Simulation summary

According to r2SCAN meta-GGA, CaO₄W (space group P2/c) has a minimum distance from W to any other atom of 1.790 Å.